DFT results

At the r2SCAN+rVV10 level, one N2 molecule in amorphous phase of La₂Si₂O₇ (at one cell's lowest site, centred 2.37 Å from the nearest atom of the undisturbed glass, closest contact N to O 2.40 Å, at rest) (remark: a learned potential made the glass) shows a highest harmonic frequency of the guest (host atoms fixed) of 2490 1/cm, an ω_harm of the guest (2nd highest mode, fixed host) of 300 1/cm, a 3rd highest guest harmonic frequency in the frozen-host approximation of 270 1/cm, a 4th highest harmonic normal-mode frequency of the gas species with the glass network fixed of 250 1/cm, a 5th highest harmonic normal-mode frequency of the gas species with the glass network fixed of 220 1/cm and a 6th highest harmonic normal-mode frequency of the gas species with the glass network fixed of 160 1/cm.